Task: estimate the RPBE result for W at the Σ5 (001) twist grain boundary in bcc Mo (1.01 solute atoms per nm²) (remark: the same calculation in r2SCAN missed its lab check; the solute's site lies off the boundary plane).
Answer: segregation energy at the most stable site, relative to the most stable site in bulk Mo (negative = bound) 0.03 eV